{"formula": "β-Si₃N₄(0001) passivated by 6.0 NH₂ and 6.0 NH per nm²", "case": "etch step (*N)2(*NH)SiF + HF(g) + NH3(g) → (*N)(*NH)SiF2 + *NH + NH3(g) (HF breaking the Si-N back bond (to *N), with NH3 as the proton's relay), in-plane supercell area: 1.50 nm2", "xc": "ωB97M-V//r²SCAN+rVV10 with a CCSD(T) cluster correction", "remark": "not checked against measurements; a better way to the gas may need less", "desorption energy of the gaseous product [eV]": 0.22}
{"formula": "ligand exchange Hf(N(CH₃)₂)4(g) + SiCl₄(g) → Hf(N(CH₃)₂)3Cl(g) + SiCl₃N(CH₃)₂(g)", "xc": "PW6B95-D3(BJ)//ωB97X-D3(BJ)", "remark": "not checked against measurements; a far lower saddle may exist", "activation enthalpy at 298 K (from separated reactants, singlet path) [kJ/mol]": -66.6}
{"formula": "Ge(110) with one F bonded to every outermost Ge atom", "case": "etch step (*Ge)(*GeF)GeF2 + Br(g) → (*Ge)GeBrF2 + *GeF• (Br• breaking the Ge-Ge chain bond; once the site has reacted with 1 F2), in-plane supercell area: 1.36 nm2", "xc": "r²SCAN+rVV10", "remark": "without the halogen atom's spin-orbit coupling", "zero-point correction to the reaction energy (from the separated reactants to the product) [eV]": 0.01}
{"formula": "non-crystalline In-Ga oxide of metal composition In:Ga = 2:1", "case": "O atom (bonded to 3 In and 1 Ga; 2.59 Å from the defect) at an O vacancy (charge +2; the missing O was bonded to 1 In and 2 Ga; nearest metals Ga at 2.1 Å, In at 2.2 Å, Ga at 2.6 Å, Ga at 2.8 Å and In at 3.6 Å)", "xc": "DFT-r2SCAN", "remark": "such values missed their lab check; a learned potential made the glass; includes a lasting rearrangement of the glass", "quadrupole coupling C_Q of ¹⁷O [MHz]": 3.50, "field-gradient asymmetry η": 0.29}
{"formula": "Mg in place of one Ru atom 4.4 Å below the Ru(10-11) surface", "xc": "rev-vdW-DF2", "height of Mg above the clean surface's top atoms [Å]": -4.34, "displacement of Mg from the lattice site [Å]": 0.03, "distance from Mg to the nearest Ru [Å]": 2.69, "Bader charge of Mg [e]": 1.50, "largest displacement of a host atom [Å]": 0.09}
{"formula": "gas-phase protonolysis CpRh(C2H4)2 + CH₃SH → Rh(C₂H₄)₂(CH₃S) + CpH", "xc": "PW6B95-D3(BJ)//ωB97X-D3(BJ)", "remark": "the same calculation in ωB97M-V missed its lab check on transition metals' reaction enthalpies", "reaction enthalpy at 298 K [kJ/mol]": 112.5}
{"formula": "amorphous In-Ga-Zn oxide (In:Ga:Zn = 2:1:3)", "case": "O atom (bonded to 4 Zn; 3.55 Å from the defect) at an O vacancy (charge 0; the missing O was bonded to 3 In and 1 Zn; nearest metals In at 2.2 Å, In at 2.3 Å, Zn at 2.4 Å, Zn at 3.2 Å and Zn at 3.2 Å)", "xc": "DFT-r2SCAN", "remark": "such values missed their lab check; a learned potential made the glass; it may ionize in a larger cell; includes a lasting rearrangement of the glass", "quadrupole coupling C_Q of ¹⁷O [MHz]": 1.80, "field-gradient asymmetry η": 0.51}
{"formula": "non-crystalline In–Ga–Zn oxide with [In]:[Ga]:[Zn] = 3:1:1", "case": "O atom (bonded to 2 In and 1 Ga; 3.19 Å from the defect) at an O vacancy holding one H (charge +1; as H on metal; the missing O was bonded to 3 In and 1 Zn; nearest metals In at 2.1 Å, In at 2.2 Å, Zn at 2.6 Å, In at 2.7 Å and Zn at 2.9 Å)", "xc": "DFT-r2SCAN", "remark": "not checked against measurements; a learned potential made the glass; without the cell's charged background, about 0.2 eV higher per unit of positive charge; with the core hole its sign may differ", "initial-state O 1s binding-energy shift (relative to its element's mean in the defect-free film) [eV]": -0.07, "initial-state O 1s binding-energy shift (relative to the same atom without the defect) [eV]": -0.04}
{"formula": "sphalerite-type CdTe", "case": "Ag(Cd)–Hᵢ pair, defect charge 0, point group C3v", "xc": "RPBE at r²SCAN's lattice", "bond length H-Te (at the defect, 64-site cell, one k-point) [Å]": 1.717}
{"formula": "cyclo[CCH(O)CH₂CH₂CHCHCH₂CH₂]* → cyclo[CCH(O)CH₂CH₂CCHCH₂CH₂]* + H* on Ir(100)", "xc": "rev-vdW-DF2", "remark": "not checked against measurements", "reaction energy (each species adsorbed separately) [eV]": -0.58}
{"formula": "a-GeS₂", "case": "reaction S-S + HCl → S-Cl + H-S of one molecule with one S-S bond, at one 2.05 Å bond picked for a low transition state, with the attacked S bonded to 1 S and 1 Ge, and the leaving S to 1 S and 1 Ge at an angle of 100° to the bond, before the molecule comes", "xc": "r²SCAN+rVV10", "remark": "a learned potential made the glass", "Bader charge of the attacked S [e]": -0.32, "Bader charge of the leaving S [e]": -0.31}
{"formula": "decomposition of adsorbed cyclo[CH(O)CH₂CH₂CHCHCH₂CH₂CH] to adsorbed 1,5-cyclooctadiene and adsorbed O on Rh(100)", "case": "cod: 1,5-cyclooctadiene", "xc": "r²SCAN+rVV10//rev-vdW-DF2", "remark": "not checked against measurements", "reaction energy (each species adsorbed separately) [eV]": -0.28}